Calculated properties

At the HISS level, Al substituting for In (site 1 of 3) in In3GaP2Sb2 (space group Pm) (1 in 12) shows an average DOS within approximately ±0.4 eV of the Fermi level of 0.036 states/eV per atom.
According to r²SCAN+SOC, Li substituting for Cu (Li_{Cu}) in Mo6IrCu (space group Pm-3) (sublattice concentration 1/4) has an average DOS within approximately ±0.4 eV of the Fermi level of 0.932 states/eV per atom.
At the r2SCAN level, Er substituting for Hf (Er_{Hf}) in hafnium diboride (space group P-3m1) (sublattice concentration 1/18) (remark: doubtful: the cell isn't fully relaxed) shows an average DOS within approximately ±0.4 eV of the Fermi level of 0.070 states/eV per atom, a spin polarization near the Fermi level of -3.65 %, a net μ_spin per cell of 2.993 μB and a max. atomic spin moment ms of 2.986 μB.
According to PBEsol, ordered Sc2In0.5Ga0.5N (space group P-6m2) has an average DOS within approximately ±0.4 eV of the Fermi level of 0.529 states/eV per atom.
According to PBEsol, neutral H at an interstitial site (H_{i}) in TaSi2C3 (space group I-4m2) (periodic cell with 30 atoms) has an average DOS within approximately ±0.4 eV of the Fermi level of 0.303 states/eV per atom.
At the r²SCAN+SOC level, Cd substituting for Au in Sc3NiAu2 (space group P4/mmm) (1 in 8) shows an average DOS within approximately ±0.4 eV of the Fermi level of 0.689 states/eV per atom.
According to HSE06, Sb substituting for Sn (Sb_{Sn}) (next to 2 Ge and 2 Sn) in ordered Si0.5Ge0.25Sn0.25 (space group Pmm2) (sublattice concentration 1/8) has an average DOS within approximately ±0.4 eV of the Fermi level of 0.170 states/eV per atom.
According to PBEsol, Fe substituting for Al (Fe_{Al}) (site 3 of 3) in ZrGa2-type TiAl2 (sublattice concentration 1/24) has an average DOS within approximately ±0.4 eV of the Fermi level of 0.559 states/eV per atom, a spin polarization near the Fermi level of -2.85 %, a net μ_spin per cell of 1.788 μB and a max. atomic spin moment ms of 1.788 μB.
According to r2SCAN, neutral antisite Ti on the Ru sublattice (Ti_{Ru}) (next to 1 Nb and 7 Ti) in Ti5NbRu6 (space group Immm) (periodic cell with 24 atoms) has an average DOS within approximately ±0.4 eV of the Fermi level of 0.466 states/eV per atom.
According to r²SCAN-L, ScRu2RhGa4 (space group R-3m) has an average DOS within approximately ±0.4 eV of the Fermi level of 0.376 states/eV per atom.
At the r2SCAN level, Ni substituting for Au (Ni_{Au}) in CuAuO2 (space group I4_122) (sublattice concentration 1/8) shows an average DOS within approximately ±0.4 eV of the Fermi level of 0.483 states/eV per atom.
According to HSE06, a neutral Co vacancy in MgCoB (space group P4/nmm) (24-atom cell) has an average DOS within approximately ±0.4 eV of the Fermi level of 0.207 states/eV per atom.
According to TM, Ca substituting for Mg in MgGa5 (space group R32) (25% Ca) (remark: doubtful) has an average DOS within approximately ±0.4 eV of the Fermi level of 0.372 states/eV per atom.
According to optB86b-vdW, LaPd6Si4 (space group P-6m2) has an average DOS within approximately ±0.4 eV of the Fermi level of 0.452 states/eV per atom.
At the PBEsol level, a neutral Ga vacancy in GdCo3Ga2 (space group P6/mmm) (36-atom cell) shows an average DOS within approximately ±0.4 eV of the Fermi level of 1.060 states/eV per atom, a spin polarization near the Fermi level of -34.26 %, a net μ_spin per cell of 49.58 μB and a max. atomic spin moment ms of 6.917 μB.
At the r2SCAN level, PtAg3 (space group P-6m2) shows an average DOS within approximately ±0.4 eV of the Fermi level of 0.324 states/eV per atom.
At the HSE06 level, neutral antisite Al on the Fe sublattice (Al_{Fe}) in CaFe2Al3 (space group Cmcm) (periodic cell with 24 atoms) shows an average DOS within approximately ±0.4 eV of the Fermi level of 0.283 states/eV per atom, a spin polarization near the Fermi level of -5.20 %, a net μ_spin per cell of 16.69 μB and a max. atomic spin moment ms of 2.746 μB.
At the HSE06 level, Au5Ag6Ga (space group Immm) shows an average DOS within approximately ±0.4 eV of the Fermi level of 0.227 states/eV per atom.
According to r2SCAN, a neutral Pt vacancy defect (Vac_{Pt}) in Fe2Co3Pt (space group P4/mmm) (periodic cell with 24 atoms) has an average DOS within approximately ±0.4 eV of the Fermi level of 0.504 states/eV per atom, a spin polarization near the Fermi level of -50.86 %, a net μ_spin per cell of 47.01 μB and a max. atomic spin moment ms of 3.104 μB.
At the r²SCAN+rVV10 level, TiIrCoAl (space group F-43m) shows an average DOS within approximately ±0.4 eV of the Fermi level of 0.293 states/eV per atom, a spin polarization near the Fermi level of 96.37 % and a max. atomic spin moment ms of 1.290 μB.
According to HSE12, a neutral Sn interstitial (Sn_{i}) in Ag2CuSnS4 (space group I-4) (periodic cell with 32 atoms) has an average DOS within approximately ±0.4 eV of the Fermi level of 0.175 states/eV per atom.
According to BEEF-vdW, BaIrP (space group Cmce) has an average DOS within approximately ±0.4 eV of the Fermi level of 0.489 states/eV per atom.
According to rVV10, Cl substituting for Se (Cl_{Se}) (next to 3 Nb) in NbMo3S4Se4 (space group P-6m2) (sublattice concentration 1/16) has an average DOS within approximately ±0.4 eV of the Fermi level of 0.197 states/eV per atom.
According to PBEsol, a neutral Ir vacancy in ScFeIrRh (space group F-43m) (32-atom cell) has an average DOS within approximately ±0.4 eV of the Fermi level of 0.803 states/eV per atom, a spin polarization near the Fermi level of -52.54 %, a net μ_spin per cell of 33.43 μB and a max. atomic spin moment ms of 3.186 μB.